{"formula": "Ba3Zr2O7", "sg": "I4/mmm", "xc": "DD-r2SCANH with spin-orbit coupling", "theoretical electronic band gap [eV]": 5.68}
{"formula": "Lu2FeAl3", "sg": "R-3m", "case": "(21-31) surface", "xc": "r2SCAN meta-GGA", "γ_surf [J/m²]": 1.59}
{"formula": "Ba3Pd7B2", "sg": "R-3m", "xc": "PBEsol+DMFT at 600 K with a fixed double counting, paramagnetic", "paramagnetic DMFT band gap [eV]": 0.0, "DMFT mass enhancement": 1.01, "Sommerfeld coefficient γ per formula unit from DMFT [mJ/(mol K²)]": 9.3, "largest equal-time local moment ⟨m_z²⟩^(1/2) from dynamical mean-field theory (DMFT) [μ_B]": 0.67, "largest persistent on-site moment along one axis in the paramagnetic DMFT solution [μ_B]": 0.02}
{"formula": "Cs2F6Zr", "sg": "P-3m1", "xc": "diffusion Monte Carlo on cohesion (with LDA's fixed nodes)", "diffusion Monte Carlo cohesive energy [eV atom⁻¹]": 5.076}
{"formula": "Na2S4SiSr", "sg": "I-42m", "xc": "r2SCAN meta-GGA", "mean atomic volume [Å³ per atom]": 23.4}
{"formula": "Pd2ScSi2", "sg": "I4/mmm", "xc": "r2SCAN meta-GGA", "volumetric mass density [g/cm3]": 6.51, "energy above the lowest-energy combination of other phases [meV/atom]": -4, "energy of cohesion [eV atom⁻¹]": 5.15, "density of states at the Fermi level [per eV per atom]": 0.51}
{"formula": "C5Ca4Ni3", "sg": "C2/m", "case": "(001)-oriented surface, non-spin-polarized", "xc": "r2SCAN meta-GGA", "WF [eV]": 1.69}
{"formula": "D022 Ga3Nb", "case": "non-spin-polarized", "xc": "r2SCAN meta-GGA", "volumetric mass density [g/cm3]": 8.00, "energy of cohesion [eV atom⁻¹]": 4.09, "density of states at the Fermi level [per eV per atom]": 0.147}